Calculated properties

GGA-PBEsol gives the band of the skeletal bend at N bonded to two C and Hf (mixed with the symmetric N-C stretch of CH2 bonded to C and N; rock of CH3 bonded to C; the highest in wavenumber of 3 such; one mode per cell) at the reacting site after the step Si-H* + Hf(NEt2)4 → Si-Hf(NEt2)3* + HNEt2 on 2×1-reconstructed (100) face of silicon with one hydrogen atom chemisorbed on every dimer atom (in-plane cell area of 1.2 nm²) (remark: not checked against measurements; the product may have lower forms; rough, from few k-points) an IR intensity per cell summed over both in-plane directions of 21 km/mol.

rev-vdW-DF2 predicts that Si/Ti-terminated TiSi(210) with one Si atom 0.7 Å below the surface replaced by Sn (axes b < c < a) (remark: this method missed its lab check on pure metals) has an energy to substitute tin for silicon, with solid α-tin and solid silicon as reservoirs of 0.87 eV and a solute segregation energy (zero at the corresponding site 5.0 Å deep, negative where this site is more stable) of -1.02 eV.

r²SCAN gives Mn substituting for Sc at the coincidence interface of Al3Sc(111) with Ti-terminated TiN(111) (1 solute per 0.87 nm², 1:4 surface unit cell match, twist angle 0°, TiN strain -3.4% and -3.4%) (remark: this method missed its lab check; an idealized interface, with no sites tried inside the TiN; the conductor would break within itself first) a Rice-Wang change in cleavage work per impurity atom (negative when embrittling), impurity left on the TiN side of the cleaved interface of 2.14 eV and a solute-induced change in the work of separation per unit area, with the solute left on the TiN fracture surface of 0.40 J m-2.

RPBE on rescaled PBEsol geometries predicts that a substrate-free layer, 0.79 nm thick, parallel to the (0001) plane of Co [#194] (4 atomic layers thick, top surface covered by an ordered chlorine overlayer at 9.6 atoms nm⁻², T = 300 K, current ∥ [11-20]) (remark: not checked against measurements; a lower magnetic state may have been missed; the adsorbed atoms are so close that they probably repel and overlap) has a Sharvin conductance per width G_Sh/W at a Fermi-level offset of -0.2 eV of 9.28 G₀/nm, a Sharvin conductance per width G_Sh/W at a Fermi-level offset of -0.1 eV of 8.89 G₀/nm, a Sharvin conductance per width G_Sh/W at a Fermi-level offset of +0.1 eV of 9.74 G₀/nm and a Sharvin conductance per width G_Sh/W at a Fermi-level offset of +0.2 eV of 10.9 G₀/nm.

PBEsol on HSE06 geometries predicts that the H_{i}–O_{N} pair in cubic BN (charge +1, spin 1/2, about C3v symmetry, nucleus: O with 1 H at 1.14 Å and 3 B at 1.58 Å, part of the defect, 1.14 Å from the atom with the most spin) (remark: this charge is never the stable one) has an isotropic hyperfine interaction with the oxygen-17 nucleus of -163 MHz, an anisotropic part b of the ¹⁷O hyperfine interaction (A∥ = a_iso + 2b) of -38.4 MHz, a nuclear quadrupole coupling constant of ¹⁷O of 2.33 MHz and a Voronoi spin population of the atom of 0.208 electrons.

DD-RSH-CAM gives a bismuth-on-aluminum substitution in InAl3As4 [P-43m, no. 215] (ordered alloy) an emission bandwidth at 300 K for electron capture by a center of charge +1 of 0.20 eV.

harmonic transition-state theory on rev-vdW-DF2 predicts that the reaction Ru(PhEt)(chd)* → Ru(PhEt)* + chd* on Ru(10-15) precovered with 1.2 PhEt per nm² (1.69 nm² cell, PhEt: ethylbenzene, chd: 1,3-cyclohexadiene) (remark: this method missed its lab check on clean surfaces' barriers; close to its periodic image, so may depend on the cell's size; may be too fast, as any rise to the separated fragments isn't counted) has a common logarithm of the reaction probability per surface collision from the gas phase at 300 °C, layer blocking not included of 0.0.

r2SCAN + T-matrix and Boltzmann transport gives a Rh_{C} center in 4H-SiC (4H, C(k) site, q = -1, off-center Rh, no phonon-carrier scattering, n_def = 1×10²⁰ cm⁻³) (remark: this method missed its lab check on dopants that give free carriers) a ⟨τ_ph-def⁻¹⟩ at 2 THz (mass difference only) of 0.94 ns⁻¹, a ⟨τ_ph-def⁻¹⟩ at 3 THz (mass difference only) of 6.9 ns⁻¹, a ⟨τ_ph-def⁻¹⟩ at 4 THz (mass difference only) of 43 ns⁻¹, a ⟨τ_ph-def⁻¹⟩ at 6 THz (mass difference only) of 370 ns⁻¹, a ⟨τ_ph-def⁻¹⟩ at 8 THz (mass difference only) of 89 ns⁻¹ and a ⟨τ_ph-def⁻¹⟩ at 12 THz (mass difference only) of 74 ns⁻¹.

LAK on r2SCAN geometries gives an O atom (bonded to 4 In at 2.12 to 2.38 Å) in non-crystalline In-Ga oxide of metal composition In:Ga = 3:1 (pristine structure from quench run 8) (remark: such values missed their lab check; a learned potential made the glass) a ¹⁷O quadrupole coupling C_Q (eQV_zz/h) of -2.60 MHz.

harmonic transition-state theory on rev-vdW-DF2 gives the reaction Cu(P(CH3)3)(acac)* → Cu(acac)* + P(CH3)3* on Al-terminated θ-CuAl2(001) precovered with 15.9 Al per nm² (1.83 nm² cell, acac: acetylacetonate) (remark: this method missed its lab check on clean surfaces' barriers; may be too fast, as any rise to the separated fragments isn't counted) a log10 of the probability of reaction per surface impingement from the gas at 300 °C of 0.0.

r2SCAN+rVV10//rev-vdW-DF2 gives the reaction Ir(cod)(Cp)* + O* → Ir(cod)* + cyclo[CH(O)CHCHCHCH]* on Ir(211) precovered with 7.7 O per nm² (1.82 nm² cell, cod: 1,5-cyclooctadiene) (remark: the same calculation in rev-vdW-DF2 missed its lab check on clean surfaces' barriers; the path may rise further; the barrier may be too low, as DFT didn't follow the whole path; only an estimate, as no saddle converged) an E_a relative to separately adsorbed reactants of 1.54 eV.

DD-r2SCAN predicts that the N_{O}–Mg_{Zn} pair in ZnGaInO4 [#10] (cations ordered, O site, first shell of 2 Ga + 2 Zn with mean distance 1.99 Å, m_tot = 2 μB at q = +3 and 1 μB at q = +2, metastable (not lowest-energy) state at q = +3) (remark: one charge is never the lowest (negative U); the pair isn't bound at some charges; such values missed their lab check) has a relaxation energy in charge state +3, from the equilibrium geometry of charge state +2 of 1.47 eV, a Huang-Rhys parameter for charge state +3, from the relaxed geometry of charge state +2 of 42, an effective phonon energy ħΩ in charge state +3, along the +3/+2 configuration coordinate of 32 meV, a relaxation energy in charge state +2, from the equilibrium geometry of charge state +3 of 1.63 eV, a Huang-Rhys parameter for charge state +2, from the relaxed geometry of charge state +3 of 44 and an effective phonon energy ħΩ in charge state +2, along the +3/+2 configuration coordinate of 34 meV.

r²SCAN gives C on O's site next to Sr on Hf's site in HfZrO4 [Pc] (polar orthorhombic phase, Hf and Zr in alternate (001) planes, charge -2, at a 4-fold site of O, C1 symmetry, local vibrational mode: the only one, an asymmetric Zr-C-Hf stretch) a proportion of the vibrational mode's kinetic energy localised on the carbon of the defect of 0.86.

r2SCAN molecular dynamics gives the recoil ejection of N from the surface of N-modified Mo(110) (14.3 N nm⁻² added to the bare surface) (8.372 eV N recoil perpendicular to and away from the surface, outermost site, 2 N–Mo surface bonds, cell area 0.84 nm², 0 K, one run) a restoring force on N at 68.85 fs of 0.17 eV/Å.

HSE06 ΔSCF on r2SCAN geometries predicts that a Zn atom (with a share of the trapped electrons; neighbours O at 1.94, 2.10 and 2.41 Å; nearest metal Ga at 2.43 Å; 2.78 Å from the defect) at interstitial H (charge -1; as a hydroxyl; nearest metals In at 2.6 Å, Zn at 2.8 Å, In at 2.8 Å, In at 2.9 Å and In at 3.0 Å) in amorphous multicomponent oxide with In, Ga and Zn cations in a mole ratio of 3:1:1 (remark: not checked against measurements; a learned potential made the glass; it may ionize in a larger cell; metals trap two of the electrons, and in HSE06 such forms are almost never as stable as charge +1; includes a lasting rearrangement of the glass; without the cell's charged background, about 0.2 eV higher per unit of positive charge) has a zinc 2p core-level binding energy minus its mean value in the film without defects of -0.04 eV.

r2SCAN+rVV10 predicts that orthorhombic antipolar ZrO2 (space group No. 61, Pbca) containing titanium on 12.5% of its cation sites (epitaxially strained to the (111) plane of the polar phase at 0% biaxial strain, in its own lowest-energy orientation, single Zr28Ti4O64 SQS) (remark: not checked against measurements) has a ΔE vs. polar Pca21 film of -5.4 meV per formula unit.

r²SCAN gives an In atom (with a share of the trapped electrons; neighbours O at 2.12, 2.14 and 2.16 Å; nearest metal Zn at 2.54 Å; 2.86 Å from the defect) at interstitial H (charge -1; as a hydroxyl; nearest metals Zn at 2.3 Å, In at 2.6 Å, Ga at 2.8 Å, In at 2.9 Å and Zn at 3.0 Å) in amorphous multicomponent oxide with In, Ga and Zn cations in a mole ratio of 5:1:3 (remark: not checked against measurements; a learned potential made the glass; it may ionize in a larger cell; metals trap two of the electrons, and in HSE06 such forms are almost never as stable as charge +1; without the cell's charged background, about 0.2 eV higher per unit of positive charge; with the core hole its sign may differ) an initial-state contribution to the In 1s binding energy shift from the average over In atoms in the defect-free film of 0.05 eV and an initial-state ΔBE(In 1s) vs. the same atom without the defect of 0.14 eV.

r²SCAN predicts that an O atom (bonded to 4 In; 2.48 Å from the defect) at an O vacancy (charge 0; the missing O was bonded to 3 In and 1 Zn; nearest metals In at 1.6 Å, Zn at 1.8 Å, In at 2.0 Å, In at 2.9 Å and In at 3.7 Å) in non-crystalline In-Zn oxide of metal composition In:Zn = 2:1 (remark: not checked against measurements; a learned potential made the glass; includes a lasting rearrangement of the glass; with the core hole its sign may differ) has an initial-state contribution to the O 1s binding energy shift from the average over O atoms in the defect-free film of 0.66 eV and an initial-state ΔBE(O 1s) vs. the same atom without the defect of 0.40 eV.

r2SCAN+rVV10 predicts that the etch step (*N)2(*NH)Si(NH2) + HF(g) + HF(g) → (*N)2(*NH)SiF + HF(g) + NH3(g) (HF replacing NH2, with a second HF as the proton's relay) on amorphous Si3N4 functionalized with NH2 (4.3/nm²) and NH (4.3/nm²) (at the silicon atom originally bound to nitrogen at 1.71, 1.71, 1.81 and 1.85 Å, with the 1.71 Å bond being cleaved, 1.16 nm² slab model) (remark: its edge-sharing tetrahedra may be unusually reactive; one patch of a glass that a learned potential made; one site of one small amorphous model; the surface is metastable, as it has a lower form) has a highest occupied orbital energy ε_HOMO of the slab relative to E_vac (post-step, any volatile product removed) of -4.74 eV, a position of the slab's lowest empty electronic level after the step and loss of any gaseous product (vacuum level set to zero) of -0.88 eV and a change in supercell dipole along the outward surface normal, from the pre-reaction surface to the post-reaction surface free of gaseous products of -0.15 e Å.

RPBE//r2SCAN+rVV10 predicts that the reaction H2O(g) → O(surface) + H2(g) on O-adsorbed ZrN(100) (θ = 7.2 O/nm², initially adsorbate-free surface) (surface area of 0.84 nm² per cell) (remark: not checked against measurements; a rebuilt layer, which a real surface needn't reach; the slab may be too thin) has a coverage-averaged reaction energy, 0 → this coverage of -1.35 eV.

r2SCAN+rVV10 gives an Al atom (bonded to C and 2 Cl, and to N of the surface) of intact adsorbed AlMeCl2 on bare TiN(100) (coverage 0.86 per nm²) a d(Al–C) of 1.95 Å, a d(Al–Cl) of 2.20 Å, an aluminum–nitrogen bond distance to the surface of 1.89 Å and a height relative to the topmost heavy atom of the surface before adsorption of 2.1 Å.

r²SCAN gives polar orthorhombic (Pca21) Hf0.5Zr0.5O2 with uncompensated vacancies on 1.56% of the O sites (clamped to the polar phase's (111) plane at +2% biaxial strain, in its own lowest orientation, one quasi-random Hf16Zr16O63 cell) (remark: not checked against measurements) a minimum pseudocubic lattice parameter of 5.094 Å, a middle pseudocubic lattice parameter of 5.104 Å and a longest pseudocubic lattice parameter of 5.314 Å.

BEEF-vdW + harmonic transition-state theory on rescaled rev-vdW-DF2 geometries and vibrations gives nitrogen in-diffusion at the Mo/Si-terminated tetragonal MoSi2(110) surface (9.3 N/nm² (5/cell), weakest-bound adatom, surface → subsurface (≤ 2.15 Å deep), most stable site of each, rest on the surface) (remark: not checked against measurements; the layer reconstructs the surface, and other reconstructions may be lower; metastable, as a structure with another adatom moved lies lower; a whole plane shifted sideways, so it may depend on the slab's size) a base-10 logarithm of the rate constant in s⁻¹ at 200 °C of 1.2, a base-10 logarithm of the rate constant in s⁻¹ at 300 °C of 3.2 and a base-10 logarithm of the rate constant in s⁻¹ at 400 °C of 4.7.

r²SCAN gives one impact of a neutral 25 eV Ar atom on bare (-111)-oriented monoclinic ZrO2 surface (θ = 0°, aim point 0.1 Å from the topmost Zr atom, impact parameters 1.71 Å to O at the top and 0.10 Å to Zr at 0.9 Å below the top, T = 0 K, at peak force on the projectile) (remark: not checked against measurements; one trajectory, not a mean) a PE vs. resting slab + distant projectile of 18.16 eV.

r²SCAN gives an O atom (bonded to 3 Ga; 3.05 Å from the defect) at an O vacancy (charge 0; the missing O was bonded to 3 Ga; nearest metals Ga at 1.4 Å, Ga at 1.5 Å, Ga at 2.8 Å, Ga at 3.2 Å and Ga at 3.3 Å) in amorphous-phase Ga2O3 (remark: such values missed their lab check; a learned potential made the glass) a ¹⁷O quadrupole coupling C_Q (eQV_zz/h) of 6.07 MHz and a quadrupolar asymmetry parameter η_Q of 0.70.

PBEsol on r2SCAN geometries gives one impact of a neutral 25 eV Ar atom on HCl-dosed α-quartz SiO2(0001) (9.7 geminal silanols nm⁻², 5.6 HCl nm⁻²) (incident along the normal, on a line that passes 1.41 Å from Cl 2.6 Å above the top and 1.92 Å from H 2.7 Å above the top, slab at 0 K, at the moment of the greatest force on the projectile) (remark: not checked against measurements; one trajectory, not a mean) a PE vs. resting slab + distant projectile of 5.35 eV.

G0W0@ωB97X-D3(BJ)//ωB97X-D3(BJ) gives gaseous Rh(PF3) (name: (trifluorophosphine)rhodium) (remark: not checked against measurements) a binding energy of occupied level 13, counted from the highest, with levels of like energy grouped of 22.0 eV, a binding energy of occupied level 14, counted from the highest, with levels of like energy grouped of 37.6 eV and a binding energy of occupied level 15, counted from the highest, with levels of like energy grouped of 39.1 eV.

r2SCAN ΔSCF on r2SCAN+rVV10 geometries predicts that an O atom (in C5H7CuO2; bonded to C and Cu) of the adsorbed product of the step Cu(acac)2 → Cu(acac)* + acac* on adsorbate-free Al(111) (at a coverage of 0.91/nm²) (remark: its lab check passed, but had no case like this; the product may have lower forms) has an O 1s core-level binding energy (CLBE, Fermi-level reference, aligned to one measured peak) of 531.59 eV.

r2SCAN-D4//ωB97X-D3(BJ) predicts that the gas-phase reaction TaBr4I + HI → TaBr3I2 + HBr (remark: the same calculation in ωB97M-V missed its lab check on activation energies) has an enthalpy of activation at 298 K (singlet pathway, from separated reactants) of 13.0 kJ mol⁻¹.

ωB97X-D3(BJ) predicts that an intermediate of the gas-phase ligand exchange WH3Cl2 + AlH3 → WH4Cl + AlH2Cl (doublet, with both the old and the new bonds) has a r(Al–Cl) for the bond made in the reaction of 2.17 Å and a Mayer bond order for the aluminum–chlorine bond established in the course of the reaction of 0.94.

GGA-PBEsol predicts that a single Mn adatom on 1.5% biaxially tensile-strained Pt(111) has a nearest Pt neighbor distance in the transition-state geometry of the most favorable hop of 2.40 Å, a height above the topmost atom of the clean surface at the saddle point of the lowest-barrier hop of 1.81 Å, a q_Bader at the saddle point of the easiest hop of 0.82 e and an abs(μ_spin) on the adatom (Hirshfeld, easiest-hop saddle) of 4.30 μ_B.

r²SCAN predicts that BAs [F-43m] (in tension along [210], other stresses relaxed) has a volumetric strain at a tensile strain of 1% of 0.7 %, a volumetric strain at a tensile strain of 2.5% of 1.8 %, a volumetric strain at a tensile strain of 5% of 3.6 %, a volumetric strain at a tensile strain of 7.5% of 5.5 %, a volumetric strain at a tensile strain of 10% of 7.3 % and a volumetric strain at a tensile strain of 12.5% of 9.3 %.